With r2SCAN meta-GGA, we obtain for rhombohedral BaCa$_2$SeO$_6$ [R-3, rhombohedral] a volume of 14.2 Å³ per atom. With DFT-LDA, we obtain for hexagonal MgAlB$_4$ [P6/mmm, hexagonal] (2:2 superlattice) a volume of 8.7 Å³ per atom.